Mo3S4Te4V (Pm) / r²SCAN+rVV10+SOC (remark: doubtful: it includes the strain energy of another functional's geometry) / energy relative to the composition-weighted average of VMo3Te8 and VMo3S8 in their Pm forms: -17.31 meV/atom